Computed values

crystal; space group; functional; magnetic moment per atom [μB per atom]
Br4K2Mn; P2_1/m, no. 11; r2SCAN+U+rVV10; 0.0
O7Pu2Rb2; Imma, no. 74; r2SCAN+U; 0.4
Rb4NaNp3O12; Im-3m; r2SCAN; 0.0
KAgFeBr5; C2/c; r2SCAN+U+rVV10; 0.0
(NH4)2Cu2P6O18·8H2O; P-1, no. 2; r2SCAN+rVV10; 0.0
Fr2NaMoCl6; Fm-3m; r2SCAN+U+rVV10; 0.0
Ge3La10P3; P-62m, no. 189; r2SCAN; 0.0
Ac2Fe2Ge2N; C2/m; r2SCAN; 0.0
cobalt(II) telluride; P6_3/mmc, no. 194; r2SCAN; 0.0
NaNpTe3Tl; P2_1/m, no. 11; r2SCAN+rVV10; 0.0
Np3PaRb4Te8; R-3m, no. 166; r2SCAN+rVV10; 0.9
Co3Ga2; P4/mmm; r2SCAN; 0.5
C12H8CuMo3N4O11; P-1, no. 2; r2SCAN+rVV10; 0.0
Ba2NpO6Zr; C2/m, no. 12; r2SCAN; 0.0
Cs2Np2O7; C2/m, no. 12; r2SCAN; 0.0
La2Mg5Sc; I4/mmm, no. 139; r2SCAN; 0.1
CoNi4Pd3; I4/mmm, no. 139; r2SCAN; 0.8
Cs4CuK2O8Si2; P4_2/mnm, no. 136; r2SCAN+U; 0.1
BaF5Fe; P2_1/c, no. 14; r2SCAN+U; 0.0
CoInSn; Fddd, no. 70; r2SCAN; 0.0
MnRhAl2; P4/mmm; r2SCAN; 0.6
ordered Ba0.625Sr0.125Ca0.25; Cmcm, no. 63; r2SCAN; 0.0
AmO15Sr4Ti5; C2/m, no. 12; r2SCAN+U; 0.3
La5Ge2As; I4/mcm; r2SCAN; 0.0
Al2SnV6; C2/m, no. 12; r2SCAN; 0.0
Cr5Rh6V; Immm, no. 71; r2SCAN; 0.0
AuFeI5K; C2/c, no. 15; r2SCAN+U+rVV10; 0.0
BaF6Ru; P-1, no. 2; r2SCAN; 0.2
V11Cr; Cmmm; r2SCAN; 0.0
MnV3O8; C2; r2SCAN+U; 0.0
CoMoP2Sr; I-4m2, no. 119; r2SCAN; 0.0
Na3S6TiU2; C2/m, no. 12; r2SCAN; 0.6